DFT results

With r2SCAN+rVV10, we obtain for a neutral Sb-site vacancy in Ag2Tb5Sb in No. 69 (remark: 4f moments left out) a change of the net moment by a vacancy of -0.69 μB.